First-principles data

[r2SCAN meta-GGA] YZn9In2 [R-3m]: bare Drude plasma energy = 5.29 eV, minimum Drude plasma frequency over polarization directions = 4.45 eV, lowest volume plasmon energy Ep = 12.24 eV, plasmonic quality factor −ε1/ε2 at 633 nm = 0.58, fraction of incident sunlight absorbed by an opaque specimen = 23 %, visible light transmission (VLT) through a 10 nm film = 10 %
[r2SCAN meta-GGA] Mg2Rh [P-62m]: bare Drude plasma energy = 5.32 eV, minimum Drude plasma frequency over polarization directions = 4.42 eV, lowest volume plasmon energy Ep = 12.82 eV, plasmonic quality factor −ε1/ε2 at 633 nm = 0.21, fraction of incident sunlight absorbed by an opaque specimen = 39 %, visible light transmission (VLT) through a 10 nm film = 27 %
[r2SCAN+rVV10] La4Bi2N2S [C2/m]: bare Drude plasma energy = 2.05 eV, minimum Drude plasma frequency over polarization directions = 0.58 eV, lowest volume plasmon energy Ep = 12.46 eV, fraction of incident sunlight absorbed by an opaque specimen = 69 %, visible light transmission (VLT) through a 10 nm film = 48 %, hyperbolic window width = 0.32 eV
[r2SCAN meta-GGA] Ca6Sb2ON [Fm-3m]: bare Drude plasma energy = 2.77 eV, lowest volume plasmon energy Ep = 7.08 eV, fraction of incident sunlight absorbed by an opaque specimen = 73 %, visible light transmission (VLT) through a 10 nm film = 83 %, mean ε2 over 800–2500 nm (interband only, no Drude term) = 4.8